DFT results

[r²SCAN ΔSCF] amorphous In-Ga-Zn-O (In:Ga:Zn = 2:3:1), In atom (neighbours O at 2.07, 2.08, 2.23, 2.23, 2.29 and 2.32 Å; nearest metal Ga at 3.00 Å; 2.61 Å from the defect) at interstitial H (charge +1; as a hydroxyl; nearest metals Ga at 2.5 Å, In at 2.6 Å, In at 2.6 Å, In at 2.8 Å and Zn at 3.2 Å) (remark: not checked against measurements; a learned potential made the glass; includes a lasting rearrangement of the glass; without the cell's charged background, about 0.2 eV higher per unit of positive charge): ΔBE(In 3d) relative to the In mean in the defect-free film = 0.10 eV
[r²SCAN ΔSCF] In-Ga-O in the amorphous phase (In:Ga at. ratio 2:1), In atom (neighbours O at 2.14, 2.14, 2.15, 2.17, 2.21 and 2.44 Å; nearest metal Ga at 3.18 Å; 2.62 Å from the defect) at interstitial H (charge +1; as a hydroxyl; nearest metals In at 2.5 Å, In at 2.6 Å, In at 2.8 Å, Ga at 2.8 Å and In at 3.1 Å) (remark: not checked against measurements; a learned potential made the glass; without the cell's charged background, about 0.2 eV higher per unit of positive charge): ΔBE(In 3d) relative to the In mean in the defect-free film = -0.01 eV
[PBEsol ΔSCF on r²SCAN geometries] wurtzite GaN (space group P63mc), In on Ga's site next to interstitial Ga, charge +3, atom: In with 4 N at 2.09 to 2.19 Å, part of the defect (remark: such values missed their lab check, which had only other elements): In 3d core-level shift with respect to In_Ga in the 0 charge state = 1.24 eV
[r²SCAN ΔSCF] amorphous In-Ga-Zn-O (In:Ga:Zn = 1:4:1), In atom (neighbours O at 2.03, 2.06, 2.08, 2.11 and 2.36 Å; nearest metal Ga at 3.05 Å), non-defective cell, melt-quench realization 3 (remark: not checked against measurements; a learned potential made the glass): ΔBE(In 3d) relative to the In mean in the defect-free film = -0.43 eV
[HSE06 ΔSCF on r²SCAN geometries] In-Zn-O in the amorphous phase (In:Zn at. ratio 1:2), In atom (with a share of the trapped electrons; neighbours O at 2.14, 2.22, 2.24 and 2.46 Å; nearest metal Zn at 2.69 Å; 2.37 Å from the defect) at an O vacancy (charge 0; the missing O was bonded to 1 In and 3 Zn; nearest metals Zn at 1.7 Å, In at 2.4 Å, Zn at 2.4 Å, Zn at 2.7 Å and Zn at 3.0 Å) (remark: not checked against measurements; a learned potential made the glass): ΔBE(In 3d) relative to the In mean in the defect-free film = 0.02 eV
[HSE06 ΔSCF on r²SCAN geometries] zinc-blende InP, niobium incorporated on the indium sublattice, charge +2, atom: In with 4 P at 2.54 to 2.66 Å, 4.2 Å from the defect (remark: such values missed their lab check, which had only other elements; one k-point can split like atoms by about 0.3 eV): In 3d XPS chemical shift relative to the defect-free host = 0.55 eV
[r²SCAN ΔSCF] amorphous In-Ga-Zn-O (In:Ga:Zn = 5:1:6), In atom (neighbours O at 2.09, 2.11, 2.25 and 2.26 Å; H at 1.82 Å; nearest metal Zn at 2.86 Å; 1.82 Å from the defect) at an O vacancy with one H 2.4 Å away (charge -1; as H on metal; the missing O was bonded to 1 In and 2 Zn; the metals nearest to the vacant site are Zn at 1.5 Å, Zn at 1.6 Å, In at 2.4 Å, Zn at 2.8 Å and Zn at 2.9 Å) (remark: not checked against measurements; a learned potential made the glass; it may ionize in a larger cell; metals trap two of the electrons, and in HSE06 such forms are almost never as stable as charge +1; without the cell's charged background, about 0.2 eV higher per unit of positive charge): ΔBE(In 3d) relative to the In mean in the defect-free film = 0.07 eV
[HSE06 ΔSCF] amorphous InGa3Zn2O8 capped with amorphous Al2O3, In atom (bonded to 6 O at 2.06 to 2.43 Å; 2.4 Å from the defect's centre; 5.3 Å into the amorphous InGa3Zn2O8 from the other interface) at an O vacancy (charge +2; 6.5 Å into the amorphous InGa3Zn2O8 from the interface) in a stack (remark: atoms' shifts narrowly missed their lab check; one small model of the interface; includes a wider rearrangement of the stack; atoms move off their sites): ΔEB(In 3d) relative to the same atom in the defect-free system = 0.47 eV
[r²SCAN ΔSCF] In-Ga-O in the amorphous phase (In:Ga at. ratio 1:2), In atom (with a share of the trapped electrons; neighbours O at 2.08, 2.23, 2.41 and 2.45 Å; nearest metal Ga at 2.70 Å; 1.87 Å from the defect) at an O vacancy (charge 0; the missing O was bonded to 1 In and 2 Ga; nearest metals Ga at 1.5 Å, In at 1.9 Å, Ga at 2.4 Å, In at 3.2 Å and Ga at 3.6 Å) (remark: not checked against measurements; a learned potential made the glass): ΔBE(In 3d) relative to the In mean in the defect-free film = -0.06 eV
[HSE06 ΔSCF on r²SCAN geometries] In-Zn-O in the amorphous phase (In:Zn at. ratio 5:1), In atom (neighbours O at 1.99, 2.02, 2.07 and 2.08 Å; nearest metal In at 3.25 Å; 2.17 Å from the defect) at an O vacancy (charge +2; the missing O was bonded to 3 In; nearest metals In at 1.9 Å, In at 2.0 Å, In at 2.2 Å, In at 3.7 Å and In at 3.9 Å) (remark: not checked against measurements; a learned potential made the glass; without the cell's charged background, about 0.2 eV higher per unit of positive charge): ΔBE(In 3d) relative to the In mean in the defect-free film = 0.51 eV
[LAK ΔSCF on r²SCAN geometries] amorphous In-Ga-Zn-O (In:Ga:Zn = 1:1:2), In atom (neighbours O at 2.07, 2.17, 2.40, 2.42 and 2.55 Å; H at 1.73 Å; nearest metal Zn at 3.21 Å; 1.73 Å from the defect) at an O vacancy holding two H (charge 0; as two H on metals; the missing O was bonded to 2 In and 2 Zn; nearest metals Zn at 1.8 Å, In at 2.2 Å, In at 2.4 Å, Zn at 2.6 Å and Ga at 3.3 Å) (remark: not checked against measurements; a learned potential made the glass): ΔBE(In 3d) relative to the In mean in the defect-free film = 0.12 eV
[r²SCAN ΔSCF] zinc-blende ZnSe, indium–vacancy complex (In_Zn–V_Se), charge -1, atom: In with 3 Zn at 2.73 to 3.24 Å and 3 Se at 2.79 to 3.05 Å, part of the defect (remark: such values missed their lab check, which had only other elements): In 3d core-level shift with respect to In_Zn in the +1 charge state = -1.45 eV, initial-state contribution to the In 3d core-level shift relative to substitutional In on the Zn site in charge state +1 = -1.35 eV, final-state relaxation contribution to the In 3d BE shift (reference: In on the Zn sublattice at charge +1) = -0.10 eV